First-principles data

Task: estimate the MACE-MPA-0 (machine-learned potential) result for Ni substituting for Pt in CoPtGe4 (space group R-3m) (1 in 4).
Answer: substitution energy E_sub 0.51 eV

Q: What does r2SCAN meta-GGA give for Se substituting for S (site 2 of 4) in Y5S7 (space group C2/m) (1 in 21)?
A: The substitution energy E_sub is 0.55 eV.

Task: estimate the HSE06 hybrid DFT result for a Ga atom occupying an Al lattice site in LaNiAl (space group P2_1/c) (1 in 8).
Answer: substitution energy E_sub -0.18 eV

Task: estimate the DFT-LDA result for a Cr atom occupying a Mo lattice site (next to 6 Mo, 4 Nb and 4 Ti) in Ti2NbMo3 (space group C2) (1 in 12) (remark: doubtful: it includes the strain energy of another functional's geometry).
Answer: substitution energy E_sub 0.52 eV

Q: What does r2SCAN+SOC give for a Pb atom occupying a Nb lattice site in NbS (space group P3m1) (1 in 18) (remark: doubtful: it includes the strain energy of another functional's geometry)?
A: The substitution energy E_sub is 4.09 eV.

Q: What does SevenNet-l3i5 (machine-learned potential) give for an O atom occupying a N lattice site in MgSc2InN (space group P4/mmm) (1 in 8)?
A: The substitution energy E_sub is -2.30 eV.

Task: estimate the PBEsol+D3(BJ) result for a Bi atom occupying a Sn lattice site in SnSi5C6 (space group P-4m2) (1 in 4) (remark: doubtful: it includes the strain energy of another functional's geometry).
Answer: substitution energy E_sub 3.10 eV

Q: What does DFT-LDA give for a N atom occupying an O lattice site in Ba2CdPoO6 (space group Fm-3m) (1 in 24) (remark: doubtful: it includes the strain energy of another functional's geometry)?
A: The substitution energy E_sub is 5.18 eV.

Q: What does r2SCAN meta-GGA give for a Se atom occupying an O lattice site in HfZr3O (space group R-3m) (1 in 7) (remark: doubtful)?
A: The substitution energy E_sub is 4.49 eV.

Q: What does HSE06 hybrid DFT give for Pd substituting for Sn in LiNbO3-type ZnSnO3 (space group R3c) (1 in 8)?
A: The substitution energy E_sub is 4.53 eV.

Task: estimate the DFT-LDA result for Cd substituting for Al (next to 10 Al and 2 Si) in Al8Si (space group I4/mmm) (1 in 64) (remark: doubtful: it includes the strain energy of another functional's geometry).
Answer: substitution energy E_sub 0.66 eV

Q: What does HSE06 hybrid DFT give for a Zr atom occupying a Hf lattice site in Y2HfN3 (space group P-3m1) (1 in 4)?
A: The substitution energy E_sub is -0.04 eV.

Q: What does HSE06 hybrid DFT give for a Ga atom occupying a Co lattice site (6-fold site) in Ti4Co7Ge6 (space group Im-3m) (1 in 14)?
A: The substitution energy E_sub is 3.38 eV.

Q: What does DFT-LDA give for a Pb atom occupying a Ge lattice site in A15 Nb3Ge (1 in 8) (remark: doubtful: it includes the strain energy of another functional's geometry)?
A: The substitution energy E_sub is 1.65 eV.

Task: estimate the HSE06 hybrid DFT result for a Zn atom occupying an Al lattice site in AgAl (space group Fd-3m) (1 in 16).
Answer: substitution energy E_sub 0.05 eV

Task: estimate the SCAN+rVV10 result for a Ta atom occupying a Sc lattice site in ScPt2Ag (space group I4/mmm) (1 in 8) (remark: doubtful: it includes the strain energy of another functional's geometry).
Answer: substitution energy E_sub 1.35 eV